Within GGA-PBEsol, As₆Ca₂₀HgPbSe₁₈Sn₆ (P-31m) is found to have an E_f of -1.5 eV/atom.
Ge₂Ir₃Li (Pnma) was studied in r²SCAN, where its E_f equals -0.3 eV/atom.
Within r²SCAN, AlO₂₈Si₇TcY₇ (P1) is found to have an E_f of -3.3 eV/atom.
Sc4In2O9 (P-3c1) was studied in r²SCAN, where its E_f equals -3.2 eV/atom.
Al₅Au₂Mn₉ (P4mm) was studied in r²SCAN, where its E_f equals -0.2 eV/atom.
Ba₂O₅Zr₂ (P4/mmm) was studied in r²SCAN, where its E_f equals -3.2 eV/atom.
Within r²SCAN, IrOsVZn (F-43m) is found to have an E_f of -0.3 eV/atom.
Within r²SCAN, Al₂Ni₆Sc₃ (Im-3m) is found to have an E_f of -0.6 eV/atom.
Within HSE, CuS₃ScSr (Cmcm) is found to have an E_f of -1.8 eV/atom.
Within r2SCAN+rVV10, Li5InAs2Te (I-4m2) is found to have an E_f of -0.9 eV/atom.
AlB₂Fe₂ MAB phase was studied in r²SCAN, where its E_f equals -0.3 eV/atom.
Within r²SCAN, Zn3BeAlAsS4 (C2) is found to have an E_f of -0.9 eV/atom.
Ca3MgTe4 (I4/mmm) was studied in r2SCAN+rVV10, where its E_f equals -1.7 eV/atom.
La₂O₅SrZn (I4/mcm) (non-spin-polarized) was studied in r²SCAN, where its E_f equals -3.1 eV/atom.
Ba₃₉Bi₁₆O₁₆Tc (I4/mmm) was studied in r2SCANh, where its E_f equals -1.9 eV/atom.
Within HSE, AlIn₂P₃ (Cc) is found to have an E_f of -0.5 eV/atom.
Within r2SCAN+rVV10, CsRbSc2O4 (P4mm) is found to have an E_f of -3.0 eV/atom.
Hf₇N₈ (R-3m) was studied in r2SCAN+rVV10, where its E_f equals -1.9 eV/atom.
Within r²SCAN, NiScSi₂ (Cmcm) is found to have an E_f of -0.7 eV/atom.
CuLi₃O₃ (P4₂/mnm) was studied in r2SCAN+rVV10, where its E_f equals -1.3 eV/atom.
IrNi₃O₈ (P2/m) was studied in r²SCAN, where its E_f equals -0.9 eV/atom.
Within GGA-PBEsol, CsY4Ge5 (Cmcm) is found to have an E_f of -0.8 eV/atom.
Mo4AgB4Sb (I-42m) was studied in GGA-PBEsol, where its E_f equals -0.4 eV/atom.
AcN₃W (Pca2₁) was studied in HSE, where its E_f equals -1.0 eV/atom.